Calculated properties

Q: What does PBEsol ΔSCF on r2SCAN geometries give for Hg on Sn's site in rutile SnO2 [P42/mnm] (charge -2, atom: Sn with 6 O at 1.98 to 2.09 Å, 3.2 Å from the defect) (remark: such values missed their lab check, which had only other elements)?
A: The Sn 3d core-level shift relative to the perfect crystal is -0.99 eV.

Q: What does r2SCAN+rVV10 give for the reaction Si-H + NH3 → Si-NH2 + H2 of one molecule with one Si-H bond in hydrogenated amorphous silicon carbonitride (a-SiCN:H, 21 at.% H, Si₄₆N₃₂C₂₆H₂₈ cell) (3 typical bonds, averaged) (remark: barely checked against measurements; the glass is a bond-switching model; this glass's gap and easiest reactions may be those of defects; probably about 0.2 eV too low, to judge by coupled cluster on molecules; at some sites a higher saddle may lie on the way)?
A: The saddle-point energy (isolated molecule + pristine glass taken as zero) is 1.91 eV and the barrier to reaction from the molecule's energetically most favourable state beside the bond is 1.88 eV.

Task: estimate the r2SCAN result for a freestanding 1.13-nm-thick (110)-oriented thin film of molybdenum disilicide [I4/mmm, #139] (5-atomic-layer slab, ordered F adsorption on the top side at a coverage of 5.6 × 10¹⁴ atoms/cm², conduction along [11̄1̄] at 300 K) (remark: not checked against measurements).
Answer: ballistic conductance per unit width at E − EF = -0.2 eV 7.11 G₀/nm, ballistic conductance per unit width at E − EF = -0.1 eV 5.03 G₀/nm, ballistic conductance per unit width at E − EF = +0.1 eV 3.70 G₀/nm and ballistic conductance per unit width at E − EF = +0.2 eV 4.57 G₀/nm

Task: estimate the rev-vdW-DF2 on r2SCAN+rVV10 geometries result for one NH3 molecule in phosphorus-doped oxide (PSG) with 1 P per 8 Si (Si₃₂P₄O₇₄ cell) (passing through a ring of 7 Si, 2 P and 9 O at one periodic cell's bottleneck, centred 2.32 Å from the nearest atom of the undisturbed structure, closest contact 2.05 Å between H of the gas and O of the glass) (remark: not checked against measurements; the glass is a bond-switching model).
Answer: permeation barrier (highest point on the lowest-barrier path through the glass, relative to the free gas) 0.14 eV and overall diffusion barrier along the optimal minimum-energy path (MEP) through the glass, referenced to the lowest-energy site 0.96 eV

Q: What does r2SCAN give for a Zn atom (bonded to 4 O at 1.92 to 2.15 Å) in amorphous multicomponent oxide with In, Ga and Zn cations in a mole ratio of 4:2:3 (defect-free quenched configuration #4) (remark: such values missed their lab check; a learned potential made the glass)?
A: The zinc-67 quadrupolar coupling C_Q is -26.7 MHz and the quadrupolar asymmetry is 0.76.

Q: What does scalar-relativistic r2SCAN give for an isolated system of one neutral hafnium atom and one neutral gold atom (Hf → Au (at rest), vs. E_lab, classical scattering on the repulsive part of V(r), lowest state found) (remark: not checked against measurements)?
A: The nuclear stopping cross-section Sn(E) at E = 191 eV is 511 eV Å², the nuclear stopping cross-section Sn(E) at E = 572 eV is 1030 eV Å², the nuclear stopping cross-section Sn(E) at E = 1906 eV is 2070 eV Å² and the nuclear stopping cross-section Sn(E) at E = 5719 eV is 3680 eV Å².

Q: What does PBEsol give for substitutional Ni on the Al site at the Σ3 (112)[11̄0] symmetric tilt grain boundary of CsCl-type NiAl (1 antisite/0.80 nm²) (remark: not checked against measurements)?
A: The energy of the solute at its most stable segregation site minus that on a substitutional site in bulk NiAl is -0.43 eV.

Q: What does r2SCAN with semicore states give for an In atom (bonded to 4 O at 2.04 to 2.11 Å) in amorphous In-Ga-Zn oxide (In:Ga:Zn = 2:1:1) (defect-free, quenched sample 6) (remark: such values missed their lab check, which had only other elements; a learned potential made the glass)?
A: The ¹¹⁵In NMR quadrupolar coupling parameter C_Q is 127 MHz.

Task: estimate the r2SCAN result for Si dangling bond with mixed Ge/O/Si backbonding near the interface of a HfO₂/SiO₂ stack on Si₀.₇₅Ge₀.₂₅(001) pseudomorphic to Si (0.6 Å into the Si0.75Ge0.25 from interface 1, the upper (001) face of Si0.75Ge0.25 against SiO2, total charge 0, reaction: among the atoms of Si-Cl + H2O, a step that breaks Si-Cl and O-H and forms Si-O, Hf-Cl and O-H) (remark: one path at one site in one model; a more direct path may be much lower; not checked against measurements).
Answer: ETS − [E(neutral passivated site) + E(H₂O, gas)] 2.07 eV

Task: estimate the r2SCAN on HSE06 geometries result for Mg_Ti in anatase (titanium dioxide) (charge -1, spin 1/2, about C2v symmetry, nucleus: Mg with 6 O at 2.01 to 2.18 Å, part of the defect, 2.18 Å from the atom with the most spin) (remark: this charge is never the stable one; the isotropic part lacks core polarization).
Answer: ²⁵Mg Fermi contact term a_iso 1.47 MHz and ²⁵Mg axial hyperfine parameter b (A∥ = a + 2b) -0.22 MHz

Q: What does HSE06 give for O_i in a-In-Ga-Zn-O (In:Ga:Zn = 2:3:1) (site mean, EF set to the CBM, μ = ½E(O₂)) (remark: a learned potential made the glass; not checked against measurements, and a related check on crystals missed)?
A: The charged-state formation energy (q = 0) is 1.01 eV and the charged-state formation energy (q = -2) is -1.18 eV.

Q: What does DD-PBE0 on HSE06 geometries give for N on O's site next to a vacancy of Zn in InGaZnO4 [P2/m] (Ga and Zn ordered in rows, charge -2, spin 1/2, on the O site with 2 Ga and 2 Zn at a mean 2.03 Å, about Cs symmetry)?
A: The combined contribution of all gallium atoms to the net spin magnetisation is -0.01 electrons, the combined contribution of all indium atoms to the net spin magnetisation is 0.00 electrons, the combined contribution of all nitrogen atoms to the net spin magnetisation is 0.91 electrons, the combined contribution of all oxygen atoms to the net spin magnetisation is 0.10 electrons and the combined contribution of all zinc atoms to the net spin magnetisation is 0.00 electrons.

Q: What does CCSD(T)//ωB97X-D3(BJ) give for the gas-phase dissociative ionization e⁻ + AsH2(OtBu) → AsH(OtBu)⁺ + H + 2 e⁻ (remark: not checked against measurements)?
A: The reaction threshold energy from thermochemistry at 0 K is 10.41 eV.

Task: estimate the HSE06 result for Ge_Al in Al₃YN₄ [Cm, #8] (chemically ordered alloy, 2a site, 4 N neighbors, mean bond length 1.96 Å, elemental reservoirs) (remark: not checked against measurements).
Answer: formation energy (EF = Eg/2) 2.41 eV, equilibrium charge state for a mid-gap Fermi level 1 e, defect formation energy at the valence band maximum (q = +1) 0.54 eV and defect formation energy at the valence band maximum (q = -1) 6.36 eV

Q: What does r2SCAN give for interstitial N paired with Zr substituting for Cu in copper [Fm3̄m, #225] (separated by 4.11 Å, 1 host atom adjacent to both, 6 Cu around N, 108-site supercell) (remark: not checked against measurements; may not be converged with the k-mesh)?
A: The binding energy (positive for attraction) is 0.012 eV.

Task: estimate the r2SCAN result for missing oxygen atom in amorphous In-Ga-Zn oxide with In, Ga and Zn in the atomic ratio 4:1:1 (174-atom model no. 3, EF = E_CBM, chemical potential from ½O₂) (remark: a learned potential made the glass; not checked against measurements; the neutral vacancy may ionise in a larger cell).
Answer: lowest defect formation energy over all sites, charge state 0 2.72 eV

Task: estimate the HSE06-D3(BJ)//r2SCAN+rVV10 result for the reaction O-WF5* + H → O-WF4* + HF (ligand's removal by a hydrogen atom; following O-H* + WF6 → O-WF5* + HF; the grafted W is bonded to one O of the surface) on (101) surface of α-cristobalite SiO₂ with 4.9 Q³ silanols per nm² (1.63 nm² supercell).
Answer: calculated thin-slab band gap with surface states for the starting surface 4.50 eV, energy of the slab's highest occupied state with respect to vacuum prior to reaction -9.40 eV, lowest unoccupied energy level of the starting slab with respect to vacuum -4.90 eV, calculated electronic gap of the thin slab model with its surface states in the TS structure 1.83 eV, calculated E_LUMO − E_HOMO of the thin slab after the step (surface states counted, any volatile product removed) 2.40 eV and top of the slab's occupied states referenced to vacuum after the step once any gaseous product has left -6.46 eV

Task: estimate the r2SCAN+rVV10 result for monoclinic P21/c Hf₀.₅Zr₀.₅O₂ with 12.5% cation-site Y doping and 3.12% of O sites vacant for charge compensation (polar-phase (111) in-plane lattice, ε∥ = +2%, this phase in its lowest-energy epitaxial orientation, single quasirandom Hf₁₄Zr₁₄Y₄O₆₂ supercell).
Answer: average Born effective charge of Y 3.96 e, average Born effective charge of Hf 5.13 e, average Born effective charge of Zr 5.19 e and average Born effective charge of O -2.59 e

Task: estimate the r2SCAN+rVV10//rev-vdW-DF2 result for CHCCHCHC dissociation into CCHCHC and CH on the Al-terminated (110) surface of γ-TiAl (remark: not checked against measurements; the slab's lower magnetic state isn't used).
Answer: surface reaction energy ΔE, each adsorbate in its own cell -0.53 eV

Task: estimate the LAK on r2SCAN geometries result for an H atom (of a hydroxyl; nearest O at 0.977 and 2.07 Å; its O has Zn at 2.16 Å (which has 5 O), In at 2.20 Å (6 O), In at 2.26 Å (6 O)) at interstitial H (charge +1; as a hydroxyl; nearest metals Zn at 2.5 Å, Zn at 2.5 Å, In at 2.6 Å, Zn at 2.7 Å and In at 2.7 Å) in amorphous multicomponent oxide with In, Ga and Zn cations in a mole ratio of 1:1:4 (remark: such values missed their lab check, which had only other elements; a learned potential made the glass; includes a lasting rearrangement of the glass).
Answer: C_Q(²H) 0.262 MHz and quadrupolar asymmetry 0.02

Task: estimate the PBEsol result for As_In in zinc-blende indium phosphide [F4̄3m, #216] (charge-neutral) (remark: from a small supercell, whose images affect the defect strongly).
Answer: direction-independent on-site spring constant k of arsenic 7.5 eV/Å²

Task: estimate the LAK on r2SCAN geometries result for an O atom (bonded to 3 Ga at 1.84 to 1.99 Å) in glassy Ga₂O₃ (defect-free quenched configuration #4) (remark: such values missed their lab check; a learned potential made the glass).
Answer: ¹⁷O quadrupolar coupling constant C_Q 4.94 MHz

Q: What does HSE06 on r2SCAN geometries give for an O atom (bonded to 1 In, 1 Ga and 1 Zn; 1.53 Å from the defect) at an O vacancy (charge +2; the missing O was bonded to 1 In and 3 Zn; nearest metals Zn at 2.2 Å, In at 2.4 Å, Zn at 2.8 Å, Ga at 3.0 Å and Zn at 3.0 Å) in amorphous multicomponent oxide with In, Ga and Zn cations in a mole ratio of 1:3:6 (remark: such values missed their lab check; a learned potential made the glass)?
A: The ¹⁷O quadrupolar coupling constant C_Q is 4.94 MHz.

Task: estimate the PBE0-D3(BJ)//ωB97X-D3(BJ) result for the gas-phase dissociative ionization e⁻ + HNEt2 → CH3CHNHCH2CH3⁺ + H + 2 e⁻ (parent molecule: diethylamine).
Answer: reaction threshold energy from thermochemistry at 0 K 8.95 eV